Within vdW-DF2, GeCl4 adsorbed on bare Rh(111) (coverage 1.01 per nm², reacted: split into Ge (on Rh) and 4 × Cl (on Rh), 4 Ge-Cl bonds opened) is found to have a d_min(Ge_ads-Rh_surf) of 2.45 Å.